According to r²SCAN+rVV10, an O dangling bond (backed by one Si) with added H near the interface of amorphous SiO2 on monolayer MoS2 (0.5 Å into the a-SiO2 from interface 1) (remark: one site in one model; a lower structure may be missing; the same calculation in HSE06 missed its lab check) has a binding energy (positive if bound) relative to interstitial H 5.1 Å into the amorphous SiO2 (Fermi level at mid-gap of monolayer MoS2) of 3.36 eV and a binding energy (positive if bound) relative to interstitial H 5.1 Å into the amorphous SiO2 (Fermi level at the CBM of monolayer MoS2) of 3.08 eV.